- alpha-gallia (#167), Si_i, defect charge +4, conc. 1E20 cm-3, temp. 300 K, relaxation-time approx., w/o free-carrier scattering: HSE06 (partly with r2SCAN force constants) + T-matrix and Boltzmann transport (remark: the same calculation in r2SCAN missed its lab check on dopants that give free carriers; the defect's scattering is probably a little low) vibrational frequency below which modes carry 50% of the phonon heat flux 2.2 THz, MFP below which phonons contribute 50% of the lattice thermal conductivity 53 nm